{"formula": "Mg4Pt5In", "sg": "P4/mmm, no. 123", "xc": "r²SCAN", "σ_abs/V for a small spherical nanoparticle in water at λ = 400–700 nm [μm²/μm³]": 19, "σ_abs/V for a small spherical nanoparticle in water at λ = 700–1350 nm [μm²/μm³]": 4.9}
{"formula": "YZrGa4", "sg": "Immm", "xc": "r²SCAN", "mean atomic volume [Å^3/atom]": 19.1}
{"formula": "Ti5Ir3", "sg": "P4/mmm, no. 123", "xc": "r²SCAN", "density of states at the Fermi energy [per eV per atom]": 0.56}
{"formula": "KAg2CuCl6", "sg": "P1, no. 1", "xc": "r2SCAN+U+rVV10", "E_form [eV/atom]": -0.93}
{"formula": "Ca8P5Cl", "sg": "I-4, no. 82", "xc": "r²SCAN", "first-neighbor distance r(Ca–P) [Å]": 2.82, "first-neighbor distance r(Ca–Cl) [Å]": 2.98}
{"formula": "Na2SrCoO4", "sg": "I-4, no. 82", "xc": "r2SCAN+U", "hull distance [meV atom⁻¹]": 54, "calculated density [g/cm3]": 3.99}
{"formula": "Pd5Sb2Te2", "sg": "C2/m, no. 12", "xc": "r²SCAN", "4d orbital population per Pd atom (occupied states)": 9.3, "centroid of the occupied Pd 4d PDOS (E_F = 0) [eV]": -3.26, "5s orbital population per Sb atom (occupied states)": 1.7, "centroid of the occupied Sb 5s PDOS (E_F = 0) [eV]": -9.69, "5p orbital population per Sb atom (occupied states)": 3.2, "centroid of the occupied Sb 5p PDOS (E_F = 0) [eV]": -3.91}
{"formula": "Zr5N6", "sg": "C2/m, no. 12", "xc": "r²SCAN", "imaginary part of the interband dielectric function at 3 eV": 7.1, "imaginary part of the interband dielectric function at 5 eV": 5.6}